First-principles data

At the HISS level, interstitial F in amorphous In-Ga-Zn oxide (In:Ga:Zn = 2:2:1) (remark: a learned potential made the glass; not checked against measurements; a lower hop is often missed; one hop doesn't show how mobile it is) shows a σ(E<sub>a</sub>) over sites, lowest single hop of F, q = -1 of 0.52 eV.